optB86b-vdW predicts that MgLaScIn (space group Imm2) has a N(E) within ~0.4 eV of EF of 0.829 states/eV per atom.
r²SCAN+D4 gives tetragonal As3 Ca4 Cu4 Sb1 (space group No. 107) (P = 5 GPa) a N(E) within ~0.4 eV of EF of 0.093 states/eV per atom.
BLYP gives tetragonal In2 Mg6 Sr1 (space group No. 123) a N(E) within ~0.4 eV of EF of 0.451 states/eV per atom and a highest Gamma-point phonon wavenumber of the calculated cell of 217.4 cm^-1.
SG4 gives TiNb3Co4Ni2Al2 (space group Cm) a N(E) within ~0.4 eV of EF of 0.876 states/eV per atom.
GGA-PBEsol gives rock-salt titanium carbide a N(E) within ~0.4 eV of EF of 0.161 states/eV per atom and a highest Gamma-point phonon wavenumber of the calculated cell of 655.7 cm^-1.
r²SCAN gives orthorhombic Al1 Sn3 Ta2 (space group No. 42) a N(E) within ~0.4 eV of EF of 0.472 states/eV per atom and a highest Gamma-point phonon wavenumber of the calculated cell of 302.6 cm^-1.
GAM predicts that orthorhombic Al9 Nb1 Ta1 Ti1 (space group No. 42) has a N(E) within ~0.4 eV of EF of 0.270 states/eV per atom.
r²SCAN gives orthorhombic Al4 Hg3 Sr2 Zn1 (space group No. 38) a N(E) within ~0.4 eV of EF of 0.316 states/eV per atom, a highest Gamma-point phonon wavenumber of the calculated cell of 271.5 cm^-1 and a ΔE_mix vs. I4/mmm SrZn2Al2 and I4/mmm SrHg2Al2 of -11.38 meV/atom.
vdW-DF-cx predicts that TiV2C2 (space group C2/m) has a N(E) within ~0.4 eV of EF of 0.446 states/eV per atom.
HSE predicts that monoclinic Ag1 F4 Mg1 (space group No. 14) has a N(E) within ~0.4 eV of EF of 0.220 states/eV per atom.
r²SCAN+D3(BJ) gives tetragonal Nb1 Se1 Ti1 (space group No. 129) a N(E) within ~0.4 eV of EF of 0.613 states/eV per atom.
PBEsol+SOC gives 1T-vanadium ditelluride a N(E) within ~0.4 eV of EF of 0.884 states/eV per atom, a largest local spin magnetic moment μ_spin of 1.204 Bohr magnetons and a highest atom-resolved orbital moment mL in absolute value of 0.013 Bohr magnetons.
GGA-PBEsol gives tetragonal Mn1 V4 W1 (space group No. 119) a N(E) within ~0.4 eV of EF of 0.902 states/eV per atom, a spin polarisation in the vicinity of the Fermi level of 38.42 %, a highest Gamma-point phonon wavenumber of the calculated cell of 449.8 cm^-1, a largest local spin magnetic moment μ_spin of 2.484 Bohr magnetons and a ΔE_mix vs. Fd-3m WV2 and Fd-3m MnV2 of 53.94 meV/atom.
HSE gives HfZr5Al3N3 (space group Cm) (on the lattice of HfZr5Ga3N3) a N(E) within ~0.4 eV of EF of 0.307 states/eV per atom.
r²SCAN predicts that orthorhombic La1 Li1 Mg1 Pd2 (space group No. 22) has a N(E) within ~0.4 eV of EF of 0.436 states/eV per atom, a highest Gamma-point phonon wavenumber of the calculated cell of 381.8 cm^-1 and a ΔE_mix vs. I4/mmm Mg2LaPd2 and I4/mmm Li2LaPd2 of -15.57 meV/atom.
SCAN predicts that monoclinic Hf1 Sb1 Zr1 (space group No. 15) has a N(E) within ~0.4 eV of EF of 0.623 states/eV per atom.